intermetallic MnAu5In (No. 8), (112) face, slab: large; r2SCAN; adsorption energy of H by r2SCAN: 0.16 eV; adsorption energy of CO by r2SCAN: -0.54 eV; adsorption energy of H less that of CO by r2SCAN: 0.70 eV
orthorhombic dimanganese boride (No. 70), (013) face; r2SCAN; adsorption energy of H by r2SCAN: -0.81 eV; adsorption energy of S by r2SCAN: -1.88 eV; adsorption energy of H less that of S by r2SCAN: 1.07 eV